DFT results

F2NP (Cmc2_1, #36), (010) facet, terminated by 2 F, with P beneath, from the bulk band edges
functional: HSE06 hybrid DFT
ionization potential: 8.7 eV

Ni2HfGa (Fm-3m), (111) surface, ending in half a plane of Ga over Ni
functional: r2SCAN meta-GGA
vacuum work function: 4.9 eV